a-InGaZnO (In:Ga:Zn = 2:3:1), Ga atom (bonded to 4 O; 3.21 Å from the defect) at interstitial H (charge -1; as a hydroxyl; nearest metals Ga at 2.5 Å, In at 2.5 Å, Ga at 2.6 Å, Ga at 3.0 Å and Ga at 3.0 Å) | r²SCAN (remark: such values missed their lab check; a learned potential made the glass; it may ionize in a larger cell; metals trap two of the electrons, and in HSE06 such forms are almost never as stable as charge +1) | nuclear quadrupole coupling constant C_Q of ⁷¹Ga: 10.1 MHz | asymmetry parameter η of the electric field gradient tensor: 0.66
a-InGaZnO4 model prepared by cooling at 3 K/ps, Ga atom (bonded to 5 O at 1.89 to 2.04 Å), non-defective cell, melt-quench realization 3 | LAK on r²SCAN geometries (remark: such values missed their lab check; a learned potential made the glass; the sign means little, as η is near 1) | nuclear quadrupole coupling constant C_Q of ⁷¹Ga: -8.5 MHz